{"compound": "Zr3NbBi", "space_group": "C2/m", "method": "r2SCAN", "shear modulus [GPa]": 45.6, "Young's modulus [GPa]": 119, "Poisson ratio": 0.30, "density [g/cm³]": 8.36, "hydrostatic bulk modulus [GPa]": 101, "universal anisotropy index": 0.19}
{"compound": "CaCo(AsO4)(OH)", "space_group": "P212121", "method": "r2SCAN+U", "shear modulus [GPa]": 49.4, "Young's modulus [GPa]": 127, "Poisson ratio": 0.29, "density [g/cm³]": 4.24, "hydrostatic bulk modulus [GPa]": 97.6, "universal anisotropy index": 0.11, "experimental value": "density 4.24 g/cm³ (cobaltaustinite, calculated from X-ray cell)"}
{"compound": "CTa2Zr", "space_group": "Cmmm, No. 65", "method": "r2SCAN", "shear modulus [GPa]": 51.8, "Young's modulus [GPa]": 142, "Poisson ratio": 0.37, "density [g/cm³]": 11.9, "hydrostatic bulk modulus [GPa]": 188, "universal anisotropy index": 31}
{"compound": "AgMg5O6", "space_group": "C2/m", "method": "r2SCAN", "shear modulus [GPa]": 100, "Young's modulus [GPa]": 247, "Poisson ratio": 0.24, "density [g/cm³]": 4.53, "hydrostatic bulk modulus [GPa]": 155, "universal anisotropy index": 0.21}